{"compound": "tetragonal PtNi2Co3", "space_group": "P4/mmm, No. 123", "method": "PET-OMat-S (machine-learned potential)", "bulk modulus [GPa]": 162}
{"compound": "orthorhombic Ca2Mn4N2AsP", "space_group": "Amm2, No. 38", "method": "DFT-r2SCAN", "remark": "not the ground state; doubtful", "formation energy [eV/atom]": -0.75}
{"compound": "ZrPt2S6", "space_group": "C2/m", "method": "r2SCAN+D3(BJ)", "hole mass (harmonic mean over directions) [m_e]": 1.448}
{"compound": "SnGeO4", "space_group": "Pmmm", "method": "DFT-HSE06", "lowest optical phonon at the zone centre (negative if imaginary) [cm⁻¹]": 90.00}
{"compound": "monoclinic ScInW2N6", "space_group": "Pm, No. 6", "system": "-2% equibiaxial strain in (100)", "method": "DFT (LDA)", "calculated band gap [eV]": 1.27}
{"compound": "tetragonal Ni2Ag2Zn", "space_group": "I4/mmm, No. 139", "method": "LAK", "density of states within about 0.2 eV of the Fermi level [states/eV per atom]": 0.375}
{"compound": "cubic TiTaCr4", "space_group": "F-43m, No. 216", "system": "+2% equibiaxial strain in (110)", "method": "DFT-PBEsol", "density of states within about 0.2 eV of the Fermi level [states/eV per atom]": 0.655, "energy relative to the unstrained cell [meV/atom]": 11.71, "mean in-plane stress, positive in tension [GPa]": 6.908}
{"compound": "Ta2In", "space_group": "I4/mmm", "method": "DFT-HSE06", "remark": "without LO-TO splitting", "highest zone-center phonon frequency [cm-1]": 186}